DFT results

Calculations on rhombohedral Ba2La2TiNb2O12 in R-3 with Meep, on r²SCAN with the gap of HSE06 yield a wire-grid extinction ratio at 193 nm of 34.6 dB and a wire-grid transmittance at 193 nm of 19 %.
With Meep, on r²SCAN with the gap of HSE06, we obtain for orthorhombic CdZn2TeIBr3 in C222_1 a wire-grid extinction ratio at 193 nm of 43.8 dB and a wire-grid transmittance at 193 nm of 27 %.
With Meep, on r²SCAN with the gap of HSE06, we obtain for triclinic Pd5Au2O8 in P-1 a wire-grid extinction ratio at 193 nm of 35.9 dB and a wire-grid transmittance at 193 nm of 25 %.
With Meep, on r²SCAN+rVV10 with the gap of HSE06, we obtain for NaBiO2 in C2/c a wire-grid extinction ratio at 193 nm of 31.6 dB and a wire-grid transmittance at 193 nm of 27 %.
Calculations on orthorhombic LiCuInI3 in Cmcm (gap: HSE06, wavelength: 193, period: 100, width: 30, height: 150) with an index that was given by hand (remark: with an index that was given by hand) yield a wire-grid extinction ratio at 193 nm of 49.1 dB, a wire-grid transmittance at 193 nm of 28 %, a film's refractive index n at 193 nm of 2.21 and a film's extinction coefficient k at 193 nm of 1.13.
With Meep, on r²SCAN with the gap of HSE06, we obtain for α-Si3N4 in P31c a wire-grid extinction ratio at 193 nm of 0.7 dB and a wire-grid transmittance at 193 nm of 94 %.
Calculations on rhombohedral Ta2CAs2 in R-3m with Meep, on r²SCAN yield a wire-grid extinction ratio at 193 nm of 21.3 dB and a wire-grid transmittance at 193 nm of 32 %.
With Meep, on r²SCAN with the gap of HSE06, we obtain for tetragonal SrMg3SiN4 in P4_2/m (gap: HSE06, wavelength: 193, period: 100, width: 30, height: 150) a wire-grid extinction ratio at 193 nm of 36.9 dB and a wire-grid transmittance at 193 nm of 28 %.
With Meep, on r²SCAN+rVV10 with the gap of HSE06, we obtain for monoclinic Sb2SiO5 in C2/c a wire-grid extinction ratio at 193 nm of 29.1 dB and a wire-grid transmittance at 193 nm of 27 %.
Calculations on orthorhombic HfGeS3 in Pnma with Meep, on r²SCAN with the gap of HSE06 yield a wire-grid extinction ratio at 193 nm of 30.9 dB and a wire-grid transmittance at 193 nm of 26 %.
Calculations on rhombohedral bismuth telluride in R-3m with Meep, on r²SCAN with the gap of HSE06 yield a wire-grid extinction ratio at 193 nm of 9.7 dB and a wire-grid transmittance at 193 nm of 25 %.
With Meep, on r²SCAN with the gap of HSE06, we obtain for Gd2Y2HO4TeF in I-4m2 (gap: HSE06, wavelength: 193, period: 100, width: 30, height: 150) a wire-grid extinction ratio at 193 nm of 36.9 dB and a wire-grid transmittance at 193 nm of 27 %.
Calculations on K8Ba4Y4Se11SI3Br in Pm with Meep, on r²SCAN with the gap of HSE06 yield a wire-grid extinction ratio at 193 nm of 51.2 dB and a wire-grid transmittance at 193 nm of 27 %.
Calculations on NaCa3Gd4Ti3Ta4NbO28 in P1 with Meep, on r²SCAN with the gap of HSE06 yield a wire-grid extinction ratio at 193 nm of 40.6 dB and a wire-grid transmittance at 193 nm of 26 %.
Calculations on InGaN2 in Pna21 with Meep, on r²SCAN with the gap of HSE06 yield a wire-grid extinction ratio at 193 nm of 37.1 dB and a wire-grid transmittance at 193 nm of 24 %.
With Meep, on r²SCAN, we obtain for tetragonal DyLuNi3P3O in P4/nmm a wire-grid extinction ratio at 193 nm of 37.6 dB and a wire-grid transmittance at 193 nm of 26 %.
Calculations on triclinic Ca2Dy2Ti2TaNbO8N4 in P1 with Meep, on r²SCAN with the gap of HSE06 yield a wire-grid extinction ratio at 193 nm of 46.8 dB and a wire-grid transmittance at 193 nm of 27 %.
With Meep, on r²SCAN with the gap of HSE06, we obtain for triclinic LiBa4Ge2ON5 in P1 a wire-grid extinction ratio at 193 nm of 48.1 dB and a wire-grid transmittance at 193 nm of 28 %.
Calculations on orthorhombic Mg2Ni4Cr3Mo3O24 in Amm2 (gap: HSE06, wavelength: 193, period: 100, width: 30, height: 150) with Meep, on r²SCAN with the gap of HSE06 yield a wire-grid extinction ratio at 193 nm of 34.5 dB and a wire-grid transmittance at 193 nm of 29 %.
With Meep, on r²SCAN with the gap of HSE06, we obtain for monoclinic Sr2Mg4InGa2AlN8 in P2/m a wire-grid extinction ratio at 193 nm of 46.1 dB and a wire-grid transmittance at 193 nm of 27 %.
Calculations on orthorhombic Ba4MgGe2N6 in Fddd with Meep, on r²SCAN with the gap of HSE06 yield a wire-grid extinction ratio at 193 nm of 41.3 dB and a wire-grid transmittance at 193 nm of 27 %.
With Meep, on r²SCAN+U with the gap of HSE06, we obtain for TiGeVO6 in P42nm (gap: HSE06, wavelength: 193, period: 100, width: 27, height: 150) a wire-grid extinction ratio at 193 nm of 39.7 dB and a wire-grid transmittance at 193 nm of 35 %.
Calculations on orthorhombic TaV3O8 in Immm with Meep, on r²SCAN+U with the gap of HSE06 yield a wire-grid extinction ratio at 193 nm of 35.3 dB and a wire-grid transmittance at 193 nm of 29 %.
With Meep, on r²SCAN with the gap of HSE06, we obtain for tetragonal Y2Ag7O2Br7Cl2 in I4/mmm a wire-grid extinction ratio at 193 nm of 29.8 dB and a wire-grid transmittance at 193 nm of 28 %.
Calculations on cubic rhenium trioxide with Meep, on r²SCAN yield a wire-grid extinction ratio at 193 nm of 4.7 dB and a wire-grid transmittance at 193 nm of 33 %.
With Meep, on r²SCAN, we obtain for orthorhombic CoRuB2 in Pmn2_1 a wire-grid extinction ratio at 193 nm of 24.4 dB and a wire-grid transmittance at 193 nm of 29 %.
With Meep, on r²SCAN+rVV10, we obtain for orthorhombic BiInS2 in Cmcm a wire-grid extinction ratio at 193 nm of 20.0 dB and a wire-grid transmittance at 193 nm of 28 %.
With Meep, on r²SCAN with the gap of HSE06, we obtain for Ba16InGa7Nb8O48 in Fm-3m a wire-grid extinction ratio at 193 nm of 46.2 dB and a wire-grid transmittance at 193 nm of 27 %.
With Meep, on r²SCAN with the gap of G₀W₀@r²SCAN, we obtain for trigonal Ba5Nb4O15 in P-3m1 (gap: G0W0, wavelength: 193, period: 100, width: 30, height: 150) a wire-grid extinction ratio at 193 nm of 35.2 dB and a wire-grid transmittance at 193 nm of 20 %.
Calculations on Ba3Nb6Si4O26 in P-62m with Meep, on r²SCAN with the gap of HSE06 yield a wire-grid extinction ratio at 193 nm of 26.9 dB and a wire-grid transmittance at 193 nm of 28 %.
With Meep, on r²SCAN with the gap of HSE06, we obtain for rhombohedral Ca5MgZn8O2N8 in R-3m a wire-grid extinction ratio at 193 nm of 40.1 dB.
With Meep, on r²SCAN with the gap of HSE06, we obtain for orthorhombic CsCaInS3 in Cmcm a wire-grid extinction ratio at 193 nm of 36.3 dB and a wire-grid transmittance at 193 nm of 25 %.